Calculated properties

| compound | space group | method | remark | result |
|---|---|---|---|---|
| ScLiO2 | P63/mmc | DFT (PBEsol) | - | harmonic average of the effective mass of holes over crystal directions 1.121 mₑ |
| ordered Sn0.5Ge0.1Si0.4 | Imm2 | r2SCAN meta-GGA | - | harmonic average of the effective mass of holes over crystal directions 0.091 mₑ |
| KNa2YCl6 | R3 | DFT-LDA | doubtful | harmonic average of the effective mass of holes over crystal directions 5.463 mₑ |
| Ga2Al2NP3 | C2 | mBJ | - | harmonic average of the effective mass of holes over crystal directions 0.440 mₑ |
| GeHfO4 | Cmmm | DFT (PBEsol) | - | harmonic average of the effective mass of holes over crystal directions 1.647 mₑ; modulus of rigidity (Hill average) 114.2 GPa; Hill-averaged Young's modulus 293.3 GPa; νH 0.284; isotropic aggregate VP 6.904 km/s |
| ordered ZrRhAs0.5P0.5 | P-4m2 | r2SCAN meta-GGA | - | harmonic average of the effective mass of holes over crystal directions 0.343 mₑ |
| ordered K0.75Rb0.25I | Cmmm | DFT (PBEsol) | - | harmonic average of the effective mass of holes over crystal directions 0.999 mₑ; modulus of rigidity (Hill average) 5.88 GPa; Hill-averaged Young's modulus 15.15 GPa; νH 0.287; isotropic aggregate VP 2.437 km/s |
| Cu2GaBS4 | I-4 | HSE06 hybrid DFT | - | harmonic average of the effective mass of holes over crystal directions 0.864 mₑ; enthalpy of mixing ΔH_mix from the I-42d end members CuBS2 and CuGaS2 8.686 meV/atom |
| B5N2P2As | I-4m2 | BLYP | - | harmonic average of the effective mass of holes over crystal directions 0.319 mₑ |
| Zn4HgSeTe4 | I-4 | WC | - | harmonic average of the effective mass of holes over crystal directions 0.151 mₑ |
| CsKTe | P4/nmm | DFT (PBEsol) | - | harmonic average of the effective mass of holes over crystal directions 1.275 mₑ; modulus of rigidity (Hill average) 6.07 GPa; Hill-averaged Young's modulus 15.82 GPa; elastic stiffness coefficient c11 22.13 GPa; elastic stiffness coefficient c12 6.02 GPa |
| ordered Rb0.5Na0.5Br | P4/nmm | BEEF-vdW | - | harmonic average of the effective mass of holes over crystal directions 1.375 mₑ; highest zone-center phonon frequency of the computed cell 265.8 1/cm |